compound; case; theory; remark; result
the aqueous cleavage of the Si-H bond of Si(SiH3)3-H (a cluster model of silicon) by HF; 4 further explicit waters, etchant at 1 mol/L, associative path; ωB97M-V/SMD//B3LYP-D4; "this method missed its lab check; the change with temperature is unreliable"; "largest free energy barrier at 80 °C measured from the reactants or any preceding minimum 102.3 kJ mol⁻¹; log10 k (Eyring, per bond, k in s⁻¹, 80 °C, 1 M etchant) -2.3"
a single Fe adatom at a B step (with a triangular microfacet) of Ir(111); -; transition-state theory on RPBE with r2SCAN+rVV10's prefactor; "the same calculation in r2SCAN+rVV10 missed its lab check on barriers; the prefactor is assumed, and may be tenfold off"; "interlayer mass-transport rate per path, exchange mechanism, downward, at 25 °C 0.46 s⁻¹; interlayer mass-transport rate per path, exchange mechanism, downward, at 100 °C 170 s⁻¹; interlayer mass-transport rate per path, exchange mechanism, downward, at 250 °C 150000 s⁻¹; interlayer mass-transport rate per path, exchange mechanism, downward, at 400 °C 6.3e+06 s⁻¹"
gaseous PtCpMe3; name: (cyclopentadienyl)trimethylplatinum; ωB97X-D3(BJ); -; "Hirshfeld charge of the platinum atom 0.49 e; q_Hirshfeld(Cp) -0.10 e; Hirshfeld charge q(CH3) of each methyl ligand -0.13 e"
near-interface O vacancy complexed with 2 H atoms at Si4O5N2/Si(001); 4.7 Å from interface 1 on the amorphous Si4O5N2 side; HSE06 hybrid DFT; "one site in one model; the passivant doesn't stay bonded at the defect; this method missed its lab check"; isotropic 29Si hyperfine parameter at the most spin-polarized atom in charge state +1 -1123.2 MHz
indium gallium oxide (amorphous, 1 In per 2 Ga); O atom (bonded to 3 Ga at 1.88 to 1.92 Å), sample 5, generated by quenching, no defect introduced; r2SCAN meta-GGA; "such values missed their lab check; a learned potential made the glass"; "NQCC C_Q for ¹⁷O 7.14 MHz; electric field gradient asymmetry parameter 0.11"
Mn_5 cluster adsorbed on a freestanding MoS2 monolayer with a top-side S vacancy concentration of 1/16; not reacted with the substrate; rev-vdW-DF2; "the same calculation in r2SCAN+rVV10 missed its lab check; rests on an intact structure that is metastable against reacting with the surface; the flat form isn't level"; total energy difference, heaped or upright configuration minus flat-lying configuration -1.03 eV
indium zinc oxide (amorphous, 5 In per 1 Zn); "In atom (bonded to 4 O and 1 H; to 5 O without the defect; 2.24 Å from the defect) at an O vacancy holding one H (charge +1; as H on metal; the missing O was bonded to 4 In; nearest metals In at 2.0 Å, In at 2.4 Å, In at 2.4 Å, In at 2.9 Å and In at 3.4 Å)"; r2SCAN meta-GGA; "such values missed their lab check, which had only other elements; a learned potential made the glass; the sign means little, as η is near 1"; "¹¹⁵In NQCC (C_Q) -250 MHz; electric field gradient asymmetry parameter 0.90"
gaseous W(CO)4(SMe2); name: tetracarbonyl(dimethyl sulfide)tungsten; G0W0@ωB97X-D3(BJ)//ωB97X-D3(BJ); not checked against measurements; negative of the energy of occupied level 25 relative to vacuum, counted from the highest, degenerate levels grouped 34.0 eV
InGaZnO4 (amorphous, surface OH: 6.9 nm⁻²); "band of the bend of OH bonded to two Zn (the lower in wavenumber of 2 such; one mode per cell) at the reacting site before the step O-H* + O-AlCl2* → (O)2AlCl* + HCl (earlier: AlCl3 monomer binds at O-H and loses Cl as HCl), 1.2 nm² per periodic cell"; r2SCAN+rVV10; "such values missed their lab check in r2SCAN+rVV10; one small patch, and a learned potential made the glass; other bonds also changed, which the equation doesn't show"; "harmonic vibrational wavenumber ν̃ 719 cm^-1; harmonic wavenumber after deuteration (H → D) 529 cm^-1"
single Mn adatom on the Ta(100) surface; -; transition-state theory on PBEsol with r2SCAN+rVV10's prefactor; "the same calculation in r2SCAN+rVV10 missed its lab check on barriers; functionals disagree on its spin"; "k_hop per path along the easiest direction (T = 25 °C) 3.5e-09 s⁻¹; k_hop per path along the easiest direction (T = 100 °C) 5.6e-05 s⁻¹; k_hop per path along the easiest direction (T = 250 °C) 3.5 s⁻¹; k_hop per path along the easiest direction (T = 400 °C) 1600 s⁻¹"
the gas-phase ligand exchange Ti(CH3)I3 + Al(CH3)3 → Ti(CH3)2I2 + Al(CH3)2I; -; transition-state theory with Eckart tunneling on ωB97M-V//ωB97X-D3(BJ); "not checked against measurements; a lower saddle may exist; overstated, as the saddle lies below the reactants"; "base-10 logarithm of the limiting high-pressure rate constant k∞ in cm³ molecule⁻¹ s⁻¹ at 100 °C -14.9; base-10 logarithm of the limiting high-pressure rate constant k∞ in cm³ molecule⁻¹ s⁻¹ at 200 °C -14.9; base-10 logarithm of the limiting high-pressure rate constant k∞ in cm³ molecule⁻¹ s⁻¹ at 300 °C -14.9; base-10 logarithm of the limiting high-pressure rate constant k∞ in cm³ molecule⁻¹ s⁻¹ at 400 °C -14.9"
clean (0001) surface of ruthenium; band of the symmetric C-H stretch of CH2 bonded to C and three Ru (one mode per cell) at the reacting site after the step ZnEt* → Zn* + Et* (earlier: ZnEt2 dissociates at its bond to Et), 1.0 nm² per periodic cell; rev-vdW-DF2; "not checked against measurements; the product may have lower forms"; out-of-plane IR intensity per cell 1.2 km/mol